Calculated properties

Heusler TiRu2Ga was studied in LDA, where its volume equals 13.5 Å³ per atom.